DFT results

formula	system	theory	remark	lower limit of log10 of the uptake rate on H-terminated Si over that on SiO2 (150 °C)	lower limit of log10 of the uptake rate on H-terminated Si over that on SiO2 (250 °C)	upper limit of log10 of the uptake rate on H-terminated Si over that on SiO2 (150 °C)	upper limit of log10 of the uptake rate on H-terminated Si over that on SiO2 (250 °C)
Si(100)-(2×1) with H-Si-Si-H dimers versus OH-terminated amorphous SiO2 (4.1 groups/nm²)	initial uptake of HfCl4 after the inhibitor acetic acid (100 Pa; a full layer wherever it stays), precursor supplied at 10 Pa	transition-state theory on ωB97M-V//r²SCAN+rVV10 (no better than guessing on published processes)	r2SCAN+rVV10 missed its lab check on sticking probabilities; first steps on ideal surfaces, not a film's selectivity; one patch of a glass that a learned potential made; the limits are for a further step that takes 1 s or no time; the slab has a lower form; this approach missed its lab check on selectivity; uptake on SiO2 may be too low	-20.3	-17.3	-11.7	-9.4